Calculated properties

crystal	space group	case	method	result
Nb3Se4	P63/m	Lu substituting for Nb, 1 in 12	r2SCAN	unit-cell parameter a 10.23 Å; c 3.534 Å; avg. dopant–NN distance (8 neighbors) 2.901 Å; per-atom volume change ΔV/V0 3.063 %
beta-MoSi2	P6222	Al substituting for Mo, 1 in 9	r2SCAN	unit-cell parameter a 4.606 Å; c 6.552 Å; avg. dopant–NN distance (10 neighbors) 2.630 Å; per-atom volume change ΔV/V0 0.752 %
RuCo2Ni	No. 25	substitutional aluminum impurity at the cobalt site (Al_Co) (next to 6 Co, 2 Ni and 4 Ru), 1-in-16 replacement	PBEsol	unit-cell parameter a 2.516 Å; cell parameter along the b axis 4.069 Å; c 4.410 Å; avg. dopant–NN distance (12 neighbors) 2.549 Å; per-atom volume change ΔV/V0 0.791 %
stannite Cu2CdGeSe4	-	substitutional rhodium impurity at the cadmium site (Rh_Cd), 1-in-5 replacement	r2SCAN	unit-cell parameter a 5.767 Å; c 10.95 Å; avg. dopant–NN distance (4 neighbors) 2.425 Å; per-atom volume change ΔV/V0 -1.446 %
Sn2PtSe6	No. 12	substitutional chlorine impurity at the selenium site (Cl_Se) (next to 1 Pt and 2 Sn), 1-in-18 replacement	r²SCAN+rVV10	unit-cell parameter a 13.60 Å; cell parameter along the b axis 3.802 Å; c 8.783 Å; avg. dopant–NN distance (3 neighbors) 2.715 Å; per-atom volume change ΔV/V0 -0.622 %
rhombohedral Al4C3	No. 166	substitutional lithium impurity at the aluminum site (Li_Al) (site 2 of 2), 1-in-16 replacement	r2SCAN	unit-cell parameter a 3.345 Å; c 24.85 Å; avg. dopant–NN distance (4 neighbors) 2.223 Å; per-atom volume change ΔV/V0 0.340 %
CsCl-type VRu	-	substitutional chromium impurity at the vanadium site (Cr_V), with 12.5% chromium	PBEsol	unit-cell parameter a 2.970 Å; avg. dopant–NN distance (8 neighbors) 2.587 Å; per-atom volume change ΔV/V0 -0.043 %
Hf6Zr2N	Fm-3m	Mo substituting for Hf, 1 in 24	r2SCAN	unit-cell parameter a 8.975 Å; mean dopant–nearest-neighbour distance 2.182 Å; per-atom volume change ΔV/V0 -1.172 %
TaVMo6	No. 123	substitutional hafnium impurity at the tantalum site (Hf_Ta), 1-in-4 replacement	r2SCAN	unit-cell parameter a 4.455 Å; c 6.307 Å; avg. dopant–NN distance (8 neighbors) 2.771 Å; per-atom volume change ΔV/V0 0.483 %
HgZnS2	No. 122	-	r2SCAN	unit-cell parameter a 5.686 Å; c 11.13 Å
HfTi2SnS8	No. 12	substitutional arsenic impurity at the sulfur site (As_S) (next to 1 Hf and 2 Ti), 1-in-32 replacement	r2SCAN	unit-cell parameter a 12.47 Å; cell parameter along the b axis 6.990 Å; c 7.366 Å; avg. dopant–NN distance (3 neighbors) 2.620 Å; per-atom volume change ΔV/V0 0.047 %
Bi2O2Te	No. 139	substitutional indium impurity at the bismuth site (In_Bi), 1-in-10 replacement	r2SCAN	unit-cell parameter a 3.967 Å; c 12.74 Å; avg. dopant–NN distance (4 neighbors) 2.265 Å; per-atom volume change ΔV/V0 -1.411 %